Calculated properties

crystal; symmetry; system; theory; remark; result
strontium-doped tetragonal HfO₂ (space group P42/nmc) with Sr on 3.12% of its cation sites and compensating vacancies on 1.56% of its O sites; -; polar-phase (111) in-plane lattice, ε∥ = +3%, this phase in its lowest-energy epitaxial orientation, single quasirandom Hf₃₁SrO₆₃ supercell; r²SCAN+rVV10; the tetragonal cell is distorted, and is tetragonal only on average; "unit-cell volume per cation site 34.21 Å^3; average in-plane normal stress, (σ1 + σ2)/2, tension positive 6.5 GPa"
Ir; Fm-3m, no. 225; free-standing [100] nanowire (d = 0.84 nm), 15 atoms per unit cell, T = 300 K, transport along the wire axis; PBEsol on rescaled r²SCAN geometries; "not checked against measurements; the relaxation wasn't fully converged; functionals differ widely on its moments"; "ballistic electrical conductance for a chemical potential shift of -0.2 eV 7.45 G₀; ballistic electrical conductance for a chemical potential shift of -0.1 eV 9.44 G₀; ballistic electrical conductance for a chemical potential shift of +0.1 eV 9.25 G₀; ballistic electrical conductance for a chemical potential shift of +0.2 eV 9.28 G₀"
gas-phase dissociation Zr(OiPr) → Zr + OiPr; -; -; B2GP-PLYP-D3(BJ)//ωB97X-D3(BJ); "not checked against measurements; spin-contaminated; an atom's spin-orbit lowering may be too small"; bond strength (BDE, 0 K) 4.95 eV
Ti₃AlC(001)/a-HfO₂/Ti₃AlC(001) stack; -; "O atom (bonded to 2 Hf at 2.00 to 2.03 Å and 1 Ti at 2.00 Å; 2.8 Å from the defect's centre; 2.0 Å into the amorphous HfO2 from the electrode's outer plane) at an O vacancy (1.8 Å into the amorphous HfO2 from the electrode's outer plane) in a stack"; r²SCAN ΔSCF; "atoms' shifts narrowly missed their lab check; one small model of the interface; the stack's own moments are left out; the oxide's binding energies are probably too high"; O 1s binding energy relative to the Fermi level, calibrated to one measured line 530.85 eV
F on O's site in amorphous InGaZnO4 of low density (5.24 g/cm³); -; at an O site originally bonded to Ga at 1.84 Å, Ga at 1.84 Å, Zn at 2.04 Å; DD-PBE0; "a learned potential made the glass; not checked against measurements; one site in one model; the ion has left its site, so it's more like an interstitial near a neutral vacancy"; transition level ε(+/-) measured down from the CBM 0.03 eV
near-interface oxygen vacancy in a-HfO₂/a-In₂O₃; -; site with 1 Hf and 2 In neighbors in amorphous In₂O₃, 0.5 Å away from interface 2; HSE06; "one site in one model; a nearby site is lower; a lower state of another sort isn't counted; not converged with the cell's size; a lower structure may be missing; this method missed its lab check"; effective U for charge state +1 -0.85 eV
gaseous PH2(SiH3); -; -; PBE0-D3(BJ); -; "total dipole moment 0.64 D; ε_HOMO -7.65 eV; theoretical frontier orbital energy gap 7.31 eV; zero-point vibrational energy (ZPVE) 110.1 kJ/mol; standard molar entropy at 298 K 280 J/(mol K); harmonic wavenumber of the most intense infrared absorption 896 cm-1"
SiBr₂N(CH₃)₂ bound to the Si-terminated (210) face of HfSi (unit cell with b < c < a); -; -; r²SCAN+rVV10//rev-vdW-DF2; "the same calculation in rev-vdW-DF2 missed its lab check; a bond is so stretched that an adsorbate may be little more than its pieces; some starts fell apart, so it may be short-lived"; formation energy with gas-phase CH₄, NH₃, SiH₄, HBr and H₂ molecules as reference -1.72 eV
clean W(110) surface versus an a-SiO₂ surface with 4.1 OH groups per nm²; -; "initial uptake of (cyclopentadienyl)tris(dimethylamido)hafnium after the inhibitor pyrrole (100 Pa; a layer with a one-molecule gap in each cell wherever it stays), at 10 Pa precursor"; transition-state theory on optB88-vdW//r²SCAN+rVV10 (no better than guessing on published processes); "r2SCAN+rVV10 missed its lab check on sticking probabilities; first steps on ideal surfaces, not a film's selectivity; one patch of a glass that a learned potential made; the slab has a lower form; this approach missed its lab check on selectivity; uptake on SiO2 is rough; uptake on W(110) is rough"; "log10[uptake rate on W(110) / uptake rate on SiO₂] at 150 °C -4.5; log10[uptake rate on W(110) / uptake rate on SiO₂] at 250 °C -5.7; log10[uptake rate on W(110) / uptake rate on SiO₂] at 350 °C -6.6"
a free-standing (011) film of 5 cation layers cut from non-polar orthorhombic (Pbcn) ZrO2; -; indexed on a 5.0 × 5.6 × 5.2 Å cell, bare; r²SCAN on r²SCAN+rVV10 geometries; not checked against measurements; E_rel of the parent crystal (reference: bulk monoclinic P21/c) 125.9 meV per cation
gaseous SiHBr3; -; name: tribromosilane; ωB97M-V//ωB97X-D3(BJ); -; "vertical ionization energy 10.79 eV; adiabatic ionisation energy 10.31 eV"
amorphous SiO₂ surface with an OH density of 4.1 nm⁻²; -; "tris(acetylacetonato)ruthenium adsorbed on a full inhibitor layer of bis(dimethylamino)dimethylsilane (bound by SiMe2(NMe2)2 + H* → SiC4H12N* + C2H7N; 2.1 per nm²), less one molecule per cell,, slab cell with a surface area of 1.45 nm²"; transition-state theory on HSE06-D3(BJ)//r²SCAN+rVV10; "not checked against measurements; one patch of a glass that a learned potential made; the reference layer relaxed to a lower form; the slab has a lower form; with estimated vibrations"; "molecular desorption activation energy from the local Arrhenius slope at 250 °C 1.22 eV; log10 of the rate coefficient for molecular desorption in s⁻¹ at 150 °C 4.8; log10 of the rate coefficient for molecular desorption in s⁻¹ at 250 °C 7.5; log10 of the rate coefficient for molecular desorption in s⁻¹ at 350 °C 9.4"
otherwise clean Si0.5Ge0.5(001)-2×1, strained to the lattice of Si (−2.0%); -; "reaction Si2H5* → SiH(SiH3)* + H* (decomposition of an adsorbed fragment; the group's H moves to a surface Si atom that is three or more bonds from its site, and its Si atom bonds to a surface Si atom that is bonded to its site) at the two atoms of one dimer (Si-Si2H5 and Si-H), 2.36 nm² cell"; r²SCAN+rVV10; "not checked against measurements; one random arrangement of the alloy"; energy of the products relative to the reactants 0.31 eV
Si(100)-2×1 slab with one NH₂ on every dimer atom on one side of the row and one H on every dimer atom on the other; -; reaction N-H* + GaMe3 → N-GaMe2* + CH4 (first ligand exchange), lateral cell size 1.18 nm²; HSE06-D3(BJ)//r²SCAN+rVV10; its k-points omit Γ, so the gap may be too wide; "theoretical thin-slab band gap including surface states before the reaction 1.96 eV; highest occupied level of the slab relative to the vacuum level before the reaction -4.82 eV; E_LUMO of the slab vs. vacuum (before the step) -2.85 eV; theoretical E_LUMO − E_HOMO of the thin slab in the TS configuration (surface states counted) 1.94 eV; theoretical E_LUMO − E_HOMO of the thin slab after the step (surface states counted, any volatile product removed) 1.91 eV; energy of the slab's highest occupied state with respect to vacuum after reaction and desorption of any gaseous byproduct -5.07 eV"
SiCl₄ on p(2×2)-O/Pt(111), 0.25 ML O in fcc hollows; -; adsorbed without dissociation, 0.94/nm²; r²SCAN+rVV10; "partly dissociated, with a bond stretched by over 18%; at best metastable, as a reacted form is lower in r2SCAN+rVV10; a bond of the surface opens"; "E_def,surf 1.20 eV; E(adsorbate in adsorbed geometry) − E(relaxed free adsorbate) 4.29 eV; interaction energy between the distorted adsorbate and distorted surface -6.19 eV; adsorption energy contribution from nonlocal vdW correlation -0.76 eV; ΔZPE_ads 0.00 eV; highest normal-mode wavenumber of the adsorbate in the harmonic approximation 626 cm-1"
gas-phase reaction e + RuBr₃ → RuBr₂ + Br⁺ + 2e; -; -; ωB97M-V//ωB97X-D3(BJ); not checked against measurements; thermochemical reaction threshold ΔE(0 K) 13.48 eV
aqueous cleavage of the Ge-O bond of Ge(OH)3-OH by H2O2 (keeping its O-O bond); -; explicit solvation by 3 further H2O, 1 mol dm⁻³ etchant, by an associative mechanism; ωB97M-V/SMD//B3LYP-D4; this method missed its lab check; electronic energy ΔE of the product complex referenced to the free reactants -33.3 kJ/mol
hydroxylated α-Al₂O₃(0001) termination with 15.3 μ-OH/nm²; -; "C atom (in C2H6AlO3; bonded to 3 H and Al) of the adsorbed product of the step O-AlMe2* + O3 → O-AlMe(CH2-OOOH)* (earlier: AlMe3 monomer binds at O-H and loses Me as CH4), areal coverage of 0.73 per square nanometer"; r²SCAN ΔSCF on r²SCAN+rVV10 geometries; "its lab check passed, but had no case like this; the product may have lower forms"; C 1s core-electron binding energy (CEBE) from the adsorbate-free substrate's vacuum level on a scale anchored to one measured line 287.44 eV
HfSiO₄ (amorphous); -; one triplet O2 molecule; r²SCAN on r²SCAN+rVV10 geometries; "not checked against measurements; a learned potential made the glass; the search can miss sites where the gas takes an electron or reacts"; median over 5 cells of the minimum solution energy (relative to the free gas, negative if bound) -0.09 eV
wurtzite Zn₀.₆₇Mg₀.₃₃O doped with La (8.33% of cation sites), charge-compensated by cation vacancies (4.17% of cation sites); -; zero external stress, random alloy modelled by one Zn₂₆Mg₁₆La₄O₄₈ SQS; PBEsol; not checked against measurements; stiffened longitudinal acoustic velocity along c 5.79 km/s
gas-phase ion-pair formation e⁻ + Ru(CO)4(PMe3) → Ru(CO)4⁻ + PMe3⁺ + e⁻; -; -; PBE0-D3(BJ)//ωB97X-D3(BJ); not checked against measurements; thermochemical reaction threshold ΔE(0 K) 7.67 eV
surface reaction MoHOCl₃(ads) + H(ads) → MoOCl₃(ads) + H₂(ads) on Mo(110); -; -; harmonic transition-state theory on r²SCAN+rVV10//rev-vdW-DF2; "the same calculation in rev-vdW-DF2 missed its lab check on barriers; only an estimate, as no saddle converged"; "log10 of the forward rate constant in s⁻¹ at 200 °C, per site at unit coverages 3.0; log10 of the forward rate constant in s⁻¹ at 300 °C, per site at unit coverages 5.0; log10 of the forward rate constant in s⁻¹ at 400 °C, per site at unit coverages 6.5; log10 of the site-normalized backward rate constant in s⁻¹ at unit coverages, 300 °C 9.3"
GaAl7N8; Cm; Sn on Ga's site, an ordered alloy; DD-RSH-CAM; this method missed its lab check; "highest stable charge state 1 e; lowest stable net charge -1 e"
clean (110)-oriented NiAl surface; -; reaction Mo(CO)6 → Mo(CO)5* + CO*, 0.92 nm² periodic slab, gas held at 10 Pa; transition-state theory on r²SCAN+rVV10; "this method missed its lab check on sticking probabilities; the product can fall back, so it assumes a further step that takes 1 s"; "base-10 logarithm of the per-site net rate in s⁻¹ at 150 °C, assuming no competing reactions 4.2; base-10 logarithm of the per-site net rate in s⁻¹ at 250 °C, assuming no competing reactions 3.2; base-10 logarithm of the per-site net rate in s⁻¹ at 350 °C, assuming no competing reactions 0.6; base-10 logarithm of the per-site net rate in s⁻¹ at 450 °C, assuming no competing reactions -1.3"